Q: What does PET-OMat-S (machine-learned potential) give for Sc4WMn5 (space group P4/mmm)?
A: The cell volume per atom is 15.4 Å³ per atom.